Simulation summary

Q: What does r²SCAN on HSE06 geometries give for Ca on Ga's site next to Si on Ga's site in β-Ga2O3 (C2/m) (charge +1, spin 1/2, on the Ga site with 4 O at a mean 1.84 Å and the Ga site with 6 O at a mean 2.00 Å, about C1 symmetry, nucleus: Ga with 4 O at 1.83 to 1.87 Å, 4.28 Å from the atom with the most spin) (remark: the isotropic part lacks core polarization; in a test radical the isotropic part was over 25% off the all-electron value)?
A: The isotropic hyperfine parameter a(⁶⁹Ga) is -11.2 MHz and the Ga-69 dipolar hyperfine constant A$_{dip}$ (A∥ = A$_{iso}$ + 2A_dip) is 1.43 MHz.

Task: estimate the DD-PBE0 on HSE06 geometries result for a Fe$_{Ga}$-Li$_{Ga}$ pair in wurtzite gallium nitride (P6$_{3}$mc) (charge +1, spin 3, about Cs symmetry, nucleus: Ga with 4 N at 1.93 to 1.95 Å, 5.57 Å from the atom with the most spin, mean of 2 alike) (remark: may be spin-contaminated; the isotropic part lacks core polarization).
Answer: isotropic hyperfine parameter a(⁶⁹Ga) -16.9 MHz and Ga-69 dipolar hyperfine constant A$_{dip}$ (A∥ = A$_{iso}$ + 2A_dip) 0.35 MHz

Task: estimate the PBEsol on HSE06 geometries result for Be on Ga's site next to O on As's site in zinc-blende GaAs (F-43m) (charge -1, spin 1/2, about Cs symmetry, nucleus: Ga with 4 As at 2.44 to 2.46 Å, 4.06 Å from the atom with the most spin) (remark: this charge is never the stable one; the isotropic part lacks core polarization).
Answer: isotropic hyperfine parameter a(⁶⁹Ga) 97.7 MHz and Ga-69 dipolar hyperfine constant A$_{dip}$ (A∥ = A$_{iso}$ + 2A_dip) 5.32 MHz

Task: estimate the r²SCAN on HSE06 geometries result for the point defect Ge$_{P}$ in zinc-blende gallium phosphide (F-43m) (charge 0, spin 1/2, about C1 symmetry, nucleus: Ga with 3 P at 2.36 to 2.37 Å and 1 Ge at 2.38 Å, 2.38 Å from the atom with the most spin) (remark: sensitive to the k-mesh; the isotropic part lacks core polarization; in a test radical the isotropic part was over 25% off the all-electron value).
Answer: isotropic hyperfine parameter a(⁶⁹Ga) -33.7 MHz and Ga-69 dipolar hyperfine constant A$_{dip}$ (A∥ = A$_{iso}$ + 2A_dip) -0.92 MHz